First-principles data

Formula  Symmetry  Functional  V/N [Å3/atom]
CaHfRu4Ge4  C2/m  PBE  17.5